[DFT-r2SCAN] CdZnSi2As4 (I-4): shear modulus = 40.8 GPa, modulus of elasticity in tension = 103 GPa, Poisson's ratio (μ) = 0.26, ρ = 4.88 g/cm3, bulk modulus (K) = 72.2 GPa, universal anisotropy index (5G_V/GR + KV/KR − 6) = 0.57